{"compound": "hydroxylated α-cristobalite SiO2(101) (single silanols, 4.9 OH/nm²)", "system": "band of the torsion of OH bonded to Si (one mode per cell) at the reacting site after the step O-H* + HfI4 → O-HfI3* + HI, A_cell = 1.6 nm²", "method": "r²SCAN+rVV10", "remark": "not checked against measurements; the product may have lower forms", "integrated IR absorption intensity per cell, polarised along the surface normal [km/mol]": 0.1}